[r²SCAN+rVV10] W(S0.7425Te0.2575)2 (R3m), randomly substituted solid solution: mean atomic volume = 20.7 Å³/atom